formula & case & method & remark & result \\
\hline
O vacancy in the vicinity of the a-InGaZnO$_4$/a-SiO$_2$ interface (model no. 2) & 0.5 Å into the amorphous InGaZnO4 from interface 1, total charge +2, reaction: H in the O vacancy + H on a nearby anion → the vacancy + H2 & r2SCAN + transition-state theory with a kT/h prefactor & one path at one site in one model; the reactants have a lower arrangement; not checked against measurements & log10 of the zero-point-energy-corrected forward reaction frequency in Hz (s⁻¹) at 125 °C 2.3; log10 of the zero-point-energy-corrected forward reaction frequency in Hz (s⁻¹) at 400 °C 6.8 \\
wz-GaN with a cation-site Y concentration of 8.33% & (0001) film, +2% biaxial strain, one Ga$_{44}$Y$_4$N$_{48}$ SQS & r2SCAN+rVV10 & - & Bader charge of Ga (average) 1.64 e; Bader charge of Y (average) 2.02 e; Bader charge of N (average) -1.68 e \\
Si(001)-(2×1):H surface with SB steps of the rebonded type, bare only at the reaction site & reaction AsH3(g) → AsH2* + H* (dissociative adsorption) at the two atoms of the upper terrace's last dimer (bare Si and bare Si), in-plane supercell area 4.73 nm² & transition-state theory on rev-vdW-DF2//r2SCAN+rVV10 & r2SCAN+rVV10 missed its lab check on barriers & log rate (base 10, s⁻¹ per free site) with the gas at 1 Torr as the initial state, at 400 °C 3.1; log rate (base 10, s⁻¹ per free site) with the gas at 1 Torr as the initial state, at 600 °C 3.0; log rate (base 10, s⁻¹ per free site) with the gas at 1 Torr as the initial state, at 800 °C 2.9; log rate (base 10, s⁻¹ per free site) with the gas at 1 Torr as the initial state, at 1000 °C 2.9; log10(k/s⁻¹) from the adsorbed state at 400 °C 9.9; log10(k/s⁻¹) from the adsorbed state at 600 °C 10.5 \\
La-substituted wurtzite AlN (25% of all cation sites) with neighboring c-plane cation layers filled one by one & Al$_{36}$La$_{12}$N$_{48}$ supercell, zero stress & r2SCAN+rVV10 & the same calculation in HSE06 missed its lab check & calculated E$_g$ (counting any defect levels) 1.37 eV \\